Simulation summary

When PNCl2 in Cmc21 is calculated with PBEsol+D3(BJ), the computed energy band gap is 4.77 eV.
We ran r2SCAN-L on orthorhombic PbGe3C in No. 44 and found that its computed energy band gap is 0.00 eV.